DFT results

Task: estimate the DFT-r2SCAN result for Mo-doped Rh Σ5 (210)[001] symmetric tilt grain boundary (fcc) (one solute atom per 0.81 nm²) (remark: this method missed its lab check).
Answer: min E<sub>seg</sub> vs. substitutional solute in bulk Rh (E<sub>seg</sub> < 0: segregation favored) -0.07 eV